Simulation summary

## a-SiO2 surface at a coverage of 4.1 OH/nm², band of the Si-O stretch of OH bonded to Si (the lower in wavenumber of 2 such; one mode per cell) at the reacting site after the step O-H* + O-Hf(OH)3* → (O)2Hf(OH)2* + H2O (earlier: HfCl4 binds at O-H and loses Cl as HCl, then H2O replaces the grafted group's Cl with OH, releasing HCl (three times)), 1.5 nm² surface cell
r²SCAN+rVV10 results
remark: such values missed their lab check in r2SCAN+rVV10; one small patch, and a learned potential made the glass; the product may have lower forms
harmonic wavenumber: 1011 cm-1
harmonic wavenumber with D in place of H: 1011 cm-1